First-principles data

At the HISS level, silver substituting for molybdenum in trigonal Mo2C (dimolybdenum carbide) (P-31m, #162) (1 in 18) shows a density of electronic states g(E) within roughly 0.4 eV on either side of the Fermi level of 0.395 states/eV per atom.
According to optB86b-vdW, rhombohedral LaZrN2 (lanthanum zirconium nitride) (R-3m, #166) has a density of electronic states g(E) within roughly 0.4 eV on either side of the Fermi level of 0.285 states/eV per atom.
At the r2SCAN level, bromine substituting for chlorine (1-fold site) in tetragonal K2NbCl6 (potassium hexachloroniobate(IV)) (P4/mnc, #128) (1 in 24) shows a density of electronic states g(E) within roughly 0.4 eV on either side of the Fermi level of 0.808 states/eV per atom.
According to r2SCAN, scandium substituting for titanium (7-fold site) in tetragonal Ti5Se4 (titanium selenide) (I4/m, #87) (1 in 15) has a density of electronic states g(E) within roughly 0.4 eV on either side of the Fermi level of 0.762 states/eV per atom.
At the PBEsol level, tetragonal LuCo2Ge2 (lutetium cobalt germanide) (I4/mmm, #139) shows a density of electronic states g(E) within roughly 0.4 eV on either side of the Fermi level of 0.654 states/eV per atom.
At the r2SCAN+D3(BJ) level, boron substituting for nitrogen (next to 1 Hf and 5 Zr) in tetragonal Hf3Zr2N5 (hafnium zirconium nitride) (I4/mmm, #139) (1 in 25) shows a density of electronic states g(E) within roughly 0.4 eV on either side of the Fermi level of 0.308 states/eV per atom.
According to optB88-vdW, a neutral palladium-site vacancy (4-fold site) in tetragonal La2Pd3AgP4 (lanthanum palladium silver phosphide) (P-4m2, #115) (40-atom cell) has a density of electronic states g(E) within roughly 0.4 eV on either side of the Fermi level of 0.325 states/eV per atom.
At the r2SCAN+SOC level, Pt2ZnSi2 (C2/m) shows a density of electronic states g(E) within roughly 0.4 eV on either side of the Fermi level of 0.250 states/eV per atom.
According to r2SCAN, Ni substituting for Zn (site 4 of 4) in Ir3Zn7 (P-1) (1 in 21) has a density of electronic states g(E) within roughly 0.4 eV on either side of the Fermi level of 0.307 states/eV per atom.
At the BLYP level, phosphorus substituting for selenium (3-fold site) in rhombohedral Pt4CuSe8 (platinum copper selenide) (R-3m, #166) (1 in 16) shows a density of electronic states g(E) within roughly 0.4 eV on either side of the Fermi level of 0.274 states/eV per atom.
At the PBEsol level, a neutral yttrium-site vacancy (3-fold site) in hexagonal Y10Ga3As3 (yttrium gallium arsenide) (P-62m, #189) (32-atom cell) shows a density of electronic states g(E) within roughly 0.4 eV on either side of the Fermi level of 0.809 states/eV per atom.
According to SG4, S substituting for Te in TaPt2Se5Te (Cm) (1 in 6) (remark: doubtful: the cells may differ in a second way, such as a distortion that only some of them made, so their differences needn't come from the stated change) has a density of electronic states g(E) within roughly 0.4 eV on either side of the Fermi level of 0.260 states/eV per atom.